An ordered monolayer of the phosphonic acid C7H9O3P (R-PO(OH)2 → RPO3H* + H*, R = benzyl, H* on a surface anion) on TiO2 (anatase, (101) surface, no adsorbates) was studied in BEEF-vdW on rev-vdW-DF2 geometries (remark: this kind of calculation missed its lab check; at one density or more, protons moved, so the layer isn't quite the equation's product), where its packing density with the lowest energy per molecule among 2.58, 3.45 and 5.17 equals 3.45 molecules/nm².
Within optB88-vdW on rev-vdW-DF2 geometries, an ordered monolayer of the phosphonic acid C11H26NO3P (R-PO(OH)2 → RPO3H* + ½ H2, R = 11-aminoundecyl) on bare RuAl(110) (remark: this kind of calculation missed its lab check; r2SCAN+rVV10's magnetism here may be an artefact) is found to have a more stable of the coverages 3.19 and 3.99 by energy per molecule of 3.19 molecules/nm².
Within optB88-vdW on rev-vdW-DF2 geometries, an ordered monolayer of the alcohol C12H26O (R-OH → RO* + ½ H2, R = dodecyl) on pristine (111) facet of Rh (remark: this kind of calculation missed its lab check) is found to have a packing density with the lowest energy per molecule among 4.02, 4.6 and 5.36 of 4.02 molecules/nm².